First-principles data

- HfGeCl6 (space group P-31c): r²SCAN+rVV10 B/G ratio 2.07, longitudinal speed of sound 2.70 km/s, transverse elastic wave velocity v_t 1.46 km/s, Debye sound velocity v_D 1.63 km/s, Debye temperature T_D 162 K, κ_min 0.35 W m⁻¹ K⁻¹
- Hf3V8In (space group R3m): r2SCAN (remark: metallic, and in good metals electrons carry most of the heat) B/G ratio 2.35, longitudinal speed of sound 4.46 km/s, transverse elastic wave velocity v_t 2.32 km/s, Debye sound velocity v_D 2.60 km/s, Debye temperature T_D 303 K, κ_min 0.78 W m⁻¹ K⁻¹
- C7H6AgNO2 (space group Pna21): r²SCAN+rVV10 B/G ratio 2.96, longitudinal speed of sound 3.19 km/s, transverse elastic wave velocity v_t 1.54 km/s, Debye sound velocity v_D 1.73 km/s, Debye temperature T_D 240 K, κ_min 0.76 W m⁻¹ K⁻¹
- SmIr2Si2 (space group P4/nmm): r2SCAN (remark: metallic, and in good metals electrons carry most of the heat) B/G ratio 2.62, longitudinal speed of sound 4.97 km/s, transverse elastic wave velocity v_t 2.50 km/s, Debye sound velocity v_D 2.80 km/s, Debye temperature T_D 325 K, κ_min 0.84 W m⁻¹ K⁻¹